Calculated properties

Within VASP (PBEsol with hybrid band edges), boron-doped silicon with a dopant concentration of 10^19.1 cm⁻³, grown at 700 °C under a hydrogen partial pressure of 10^−2.5 bar and subsequently annealed at 400 °C (remark: an upper limit) is found to have a log10 of the compensating charge density in e/cm³ of 12. BAs grown at 900 °C (anion share 0.4) with Be at a doping level of 10^19 cm⁻³ was studied in VASP (PBEsol) (remark: an upper limit), where its log10 of the compensating charge density in e/cm³ equals 12. Within our DFT code (r²SCAN), Zn-doped (10^19.2 cm⁻³) GaSb alloyed with 20% GaAs and grown at 550 °C with an anion share of 0.42 (remark: an upper limit) is found to have a log10 of the compensating charge density in e/cm³ of 12. S-doped (10^15 cm⁻³) CuI alloyed with 10% CuBr and grown at 180 °C with an anion share of 0.72 was studied in HSE (33% exact exchange) defect energies in mass action (remark: an upper limit), where its log10 of the compensating charge density in e/cm³ equals 12. Within our DFT code (r²SCAN), a crystal of CuAlO₂ with magnesium doping of 10^19.3 per cm³, thermally annealed at 410 °C following 500 °C growth at anion share 0.62 and copper share 1 under hydrogen at 10^−1 bar (remark: hydrogen from H2 or its compound with the anion, whichever gives it the lower chemical potential; an upper limit) is found to have a log10 of the compensating charge density in e/cm³ of 12. MgTe, doped with 10^19.4 cm⁻³ Na, grown at 300 °C with anion share 0.31 and 10^0 bar of hydrogen was studied in VASP (PBEsol with hybrid band edges), where its log10 of the compensating charge density in e/cm³ equals 17.38 and its dopant supersaturation equals 0.150 eV. MoS₂ grown at 700 °C (anion share 0) with P at a doping level of 10^17 cm⁻³ was studied in VASP (PBEsol with hybrid band edges) (remark: an upper limit), where its log10 of the compensating charge density in e/cm³ equals 12. Within VASP (PBEsol with hybrid band edges), SnS, doped with 10^18.1 cm⁻³ Na, grown at 350 °C with anion share 1 and 10^−4 bar of hydrogen, annealed at 350 °C (remark: hydrogen from H2 or its compound with the anion, whichever gives it the lower chemical potential; an upper limit) is found to have a log10 of the compensating charge density in e/cm³ of 12. Within VASP (PBEsol), GaAs with 32% AlAs, doped with 10^18.85 cm⁻³ Be, grown at 600 °C with anion share 0.5 (remark: an upper limit) is found to have a log10 of the compensating charge density in e/cm³ of 12. Within VASP (PBEsol with hybrid band edges), WS₂ grown at 900 °C (anion share 0) with Ta at a doping level of 10^19.3 cm⁻³ (remark: an upper limit) is found to have a log10 of the compensating charge density in e/cm³ of 12. gallium-doped germanium with a dopant concentration of 10^17.8 cm⁻³, grown at 600 °C under a hydrogen partial pressure of 10^−1 bar and subsequently annealed at 300 °C was studied in VASP (PBEsol with hybrid band edges) (remark: an upper limit), where its log10 of the compensating charge density in e/cm³ equals 12. Si, doped with 10^19.5 cm⁻³ Ga, grown at 700 °C was studied in our DFT code (r²SCAN) (remark: an upper limit), where its log10 of the compensating charge density in e/cm³ equals 12. Within VASP (PBEsol with hybrid band edges), WSe₂ grown at 600 °C (anion share 0) with As at a doping level of 10^20.25 cm⁻³ (remark: an upper limit) is found to have a log10 of the compensating charge density in e/cm³ of 12. Within our DFT code (r²SCAN), (Ga, Sn)-codoped Si (N_Ga = 10^19.1 cm⁻³, N_Sn = 10^20 cm⁻³, T_growth = 900 °C) (remark: an upper limit) is found to have a log10 of the compensating charge density in e/cm³ of 12. diamond (C), doped with 10^16.3 cm⁻³ B, grown at 1100 °C with 10^−3 bar of hydrogen, annealed at 1100 °C was studied in VASP (PBEsol with hybrid band edges) (remark: hydrogen from H2 or its compound with the anion, whichever gives it the lower chemical potential; an upper limit), where its log10 of the compensating charge density in e/cm³ equals 12. Within VASP (PBEsol with hybrid band edges), Ge, doped with 10^19 cm⁻³ Al, grown at 800 °C (remark: an upper limit) is found to have a log10 of the compensating charge density in e/cm³ of 12. Within our DFT code (r²SCAN), GaP, doped with 10^17.3 cm⁻³ Be, grown at 1000 °C with anion share 0.3 (remark: an upper limit) is found to have a log10 of the compensating charge density in e/cm³ of 12. Si with 45% Ge, doped with 10^19.5 cm⁻³ Al, grown at 600 °C was studied in our DFT code (r²SCAN) (remark: an upper limit), where its log10 of the compensating charge density in e/cm³ equals 12. Within our DFT code (r²SCAN), MoSe₂ grown at 900 °C (anion share 0.7) with Nb at a doping level of 10^20.55 cm⁻³ (remark: an upper limit) is found to have a log10 of the compensating charge density in e/cm³ of 12. Within VASP (PBEsol with hybrid band edges), WS₂ doped with carbon to 10^17 atoms/cm³ and grown at a temperature of 900 °C (anion share 1) (remark: an upper limit) is found to have a log10 of the compensating charge density in e/cm³ of 12. SnO grown at 300 °C (anion share 1) with Tl at a doping level of 10^17.5 cm⁻³ was studied in VASP (PBEsol with hybrid band edges) (remark: an upper limit), where its log10 of the compensating charge density in e/cm³ equals 12. Within HSE06 defect energies with PBEsol corrections, Cu₂O grown at 620 °C (anion share 0.8) with Sr at a doping level of 10^15.8 cm⁻³ (remark: an upper limit) is found to have a log10 of the compensating charge density in e/cm³ of 12. Within HSE (33% exact exchange) defect energies in mass-action equations, a crystal of GeO₂ with aluminum doping of 10^15.1 per cm³, thermally annealed at 1000 °C following 1000 °C growth at anion share 1 under hydrogen at 10^0 bar (remark: hydrogen from H2 or its compound with the anion, whichever gives it the lower chemical potential; an upper limit) is found to have a log10 of the compensating charge density in e/cm³ of 12. Within our DFT code (r²SCAN), WS₂ incorporating 10% MoS₂ and 10^18.5 tantalum atoms per cm³, grown at 800 °C with anion share 1 under a hydrogen pressure of 10^−2 bar and subsequently heat-treated at 500 °C (remark: hydrogen from H2 or its compound with the anion, whichever gives it the lower chemical potential; an upper limit) is found to have a log10 of the compensating charge density in e/cm³ of 12.